First-principles data

[r²SCAN+rVV10] substrate-free Hf₀.₅Zr₀.₅O₂ film with a thickness of 8 cation layers, cut parallel to the (011) plane of the polar Pca21 crystal, polar axis c, Hf and Zr in alternate planes, at -1.5% biaxial strain, with 1 × (OH⁻ added on the positive face and H⁺ added on the negative face) per 36 Å² cell (remark: not checked against measurements): interplanar spacing of cation planes 7 and 8, indexed from the surface the polarization points toward = 1.655 Å
[r²SCAN+rVV10] substrate-free ZrO₂ film with a thickness of 8 cation layers, cut parallel to the (101) plane of the polar Pca21 crystal, polar axis c, with 1 × (O²⁻ added on the positive face and O²⁻ taken off on the negative face) per 37 Å² cell (remark: not checked against measurements): interplanar spacing of cation planes 7 and 8, indexed from the surface the polarization points toward = 1.706 Å